First-principles data

Compound, Symmetry, Case, Theory, Remark, Result, measured
α-lithium antimonide, -, (0001) in-plane biaxial strain of +1.2%, DFT (PBEsol), without LO-TO splitting, highest optical phonon frequency at Γ 424 cm-1, -
BeZnTe2, "Pm, monoclinic", Pm atomic arrangement with 50% mixed pairs, DFT (PBEsol), -, total energy with respect to the Pna21-ordered phase 10.98 meV/atom, -
chalcopyrite copper gallium telluride, -, +3% strain applied along the [100] axis, DFT (r2SCAN), -, V/N 27.6 Å^3/atom, -
Pb2AlTaO6, "P4/mmm, tetragonal", -, SevenNet-l3i5 (machine-learned potential), without LO-TO splitting, highest optical phonon frequency at Γ 703 cm-1, -
Hg2Cu2S3Te, "Cm, monoclinic", -, DFT (PBEsol), -, electronic density of states near the Fermi level (within about 0.2 eV) 0.525 states/eV per atom, -
ZrCoZn5, "P4/mmm, tetragonal", (001) in-plane biaxial strain of -0.8%, MACE-MPA-0 (machine-learned potential), -, V/N 16.2 Å^3/atom, -
pyrite-type lead(IV) oxide, -, -, vdW-DF3-opt1, -, bulk modulus 152 GPa, PbO2 (P42/mnm): bulk modulus 170 GPa
Ni3Fe2Co2, Imm2, -, EV93, -, magnetic moment per atom 1.49 μB/atom, -
VMnIrAu, Pmmm, -, r2SCAN+rVV10, doubtful; without LO-TO splitting, highest optical phonon frequency at Γ 254 cm-1, -
La3BiSe2, "P-3m1, trigonal", at 0.5 GPa, vdW-DF2, -, calculated E_gap 0.00 eV, -
SnReF6, R-3, -, SevenNet-l3i5 (machine-learned potential), -, V/N 17.7 Å^3/atom, -
HfFe2Al, "P4/mmm, tetragonal", P4/mmm atomic arrangement with 67% mixed pairs, DFT (PBEsol), -, V/N 13.2 Å^3/atom, -
InCuAl2O4, "P-6m2, hexagonal", -2.25% strain applied along the [11-20] axis, PET-MAD-S 1.6 (machine-learned potential), -, elastic strain energy 5.086 meV/atom; uniaxial normal stress (compression negative) -6.868 GPa, -
Mn4Pt5, "I4/mmm, tetragonal", -, PET-OMat-S (machine-learned potential), not the ground state; without LO-TO splitting, highest optical phonon frequency at Γ 254 cm-1, -
Hg5SSeTe3, R3m, +1.6% biaxial strain in the (0001) plane, SOGGA, -, calculated E_gap 0.00 eV, -
Cs2SrS2O8, R-3m, -, SevenNet-l3i5 (machine-learned potential), without LO-TO splitting, highest optical phonon frequency at Γ 1100 cm-1, -
RbCuMnTe2, "I-4m2, tetragonal", -, DFT (LDA), -, largest single-site spin moment (m_max) 4.194 μB, -
BaSrScRuO6, F-43m, -, DFT (PBEsol), not the ground state, V/N 12.9 Å^3/atom, -
Ca2PtO4, "Cmmm, orthorhombic", at 12 GPa, TASK, -, calculated E_gap 2.00 eV, -
ScNi2Pt2Au, "Imm2, orthorhombic", (001) in-plane biaxial strain of +0.8%, PET-MAD-S 1.6 (machine-learned potential), -, elastic strain energy 1.438 meV/atom; mean in-plane stress σ∥ (positive = tensile) 1.821 GPa, -
SrPdS2O, "Cmcm, orthorhombic", -, DFT (PBEsol), -, V/N 18.1 Å^3/atom, -
LiLaSe2, R-3m, -, DFT (PBEsol), -, softest optical mode frequency at q = 0 (negative if unstable) 121.5 cm-1, -
ScInSi2O7, "Imma, orthorhombic", "-3% equibiaxial strain in (001), other strain components zero", DFT (PBEsol), -, electron band mass 0.51 m0, -
TiAgAl3, "P3m1, trigonal", -, hybrid DFT (HSE06), doubtful: it includes the strain energy of another functional's geometry, formation enthalpy -0.02 eV/atom, -
C4H9P7, P21/m, -, HSE06+D3(BJ), -, electron band mass 1.33 m0, -
CaFe2Si2, "I4/mmm, tetragonal", -, DFT (r2SCAN), -, electronic density of states near the Fermi level (within about 0.2 eV) 0.438 states/eV per atom; spin polarisation in the vicinity of the Fermi level 41.06 %; largest single-site spin moment (m_max) 2.284 μB, -
Sr3Sc2O6, I4/mmm, -, DFT (LDA), doubtful: it includes the strain energy of another functional's geometry, formation enthalpy -3.47 eV/atom, -
MnPtNiGa, F-43m, at 4 GPa, WC, -, electronic density of states near the Fermi level (within about 0.2 eV) 0.614 states/eV per atom; average Fermi velocity 4.656 10⁵ m/s; spin polarisation in the vicinity of the Fermi level -28.76 %; largest single-site spin moment (m_max) 3.442 μB, -
PbCdSe2, "P3m1, trigonal", at 2 GPa, CAM-B3LYP, -, calculated Eg (direct) 4.071 eV, -
bromoform (CHBr3), "P63, hexagonal", at 1.5 GPa, SevenNet-l3i5+D3(BJ) (machine-learned potential), -, V/N 21.5 Å^3/atom, -
Ba2Cu2PAs, "P-6m2, hexagonal", (10-10) in-plane biaxial strain of -3%, DFT (r2SCAN), -, V/N 23.2 Å^3/atom, -
SnSeTe, "P1, triclinic", -, r2SCAN+D3(BJ), -, calculated E_gap 0.00 eV, -